Calculated properties

## Mg5ZnTe6 (space group P31m)
r²SCAN results
formation energy: -0.97 eV atom⁻¹

## Ba2InTaO6 (space group P4/mmm)
GGA-PBE results
formation energy: -2.63 eV atom⁻¹

## trigonal PbSi$_{2}$C$_{3}$ (space group P3m1, No. 156)
GGA-PBEsol results
C$_{33}$: 407.9 GPa
C$_{44}$: 93.73 GPa

## CdTe
PBE+D3(BJ) results
computed band gap E$_{g}$: 0.72 eV
expt.: band gap = 1.5 eV (bulk)

## Cd3SeTe2 (space group I-4m2)
LDA results
B$_{0}$: 52 GPa

## trigonal MoVS$_{4}$ (space group P$\bar{3}$m1, No. 164)
optB86b-vdW results
electronic DOS in a window of about ±0.4 eV centered on the Fermi energy: 0.305 states/eV per atom
spin polarization near the Fermi level: -14.45 %
max. atomic spin moment m$_{s}$: 0.643 μB

## orthorhombic Ru$_{2}$Rh (space group Cmcm, No. 63)
r²SCAN results
computed band gap E$_{g}$: 0.00 eV

## cubic SiAs$_{2}$ (space group Pa$\bar{3}$, No. 205), on the lattice of SiP2
GGA-PBE results
electronic DOS in a window of about ±0.4 eV centered on the Fermi energy: 0.144 states/eV per atom

## monoclinic Ta$_{3}$CN$_{2}$ (space group Cm, No. 8)
GGA-PBEsol results
mass per unit volume: 14.04 g/cm3
avg. NN distance r$_{NN}$: 2.084 Å
length of lattice vector a: 10.43 Å
b-axis lattice constant: 5.822 Å
c: 5.215 Å
conventional unit cell angle β: 119.5 °

## trigonal ordered In$_{0.5}$Ga$_{0.5}$Sb (space group P3m1, No. 156), -1% uniaxial strain along [11-20]
HSEsol results
remark: doubtful: the step to a band edge, which was taken from another method's bands, may not hold here
computed band gap E$_{g}$: 0.00 eV
expt.: unstrained In0.5Ga0.5Sb (alloy, F-43m): band gap = 0.43 eV

## monoclinic WMo$_{2}$N$_{3}$ (space group Cm, No. 8)
LAK results
computed band gap E$_{g}$: 0.00 eV

## rhombohedral Ba$_{2}$SbTaO$_{6}$ (space group R$\bar{3}$, No. 148)
GGA-PBEsol results
conduction-band effective mass: 0.46 m_0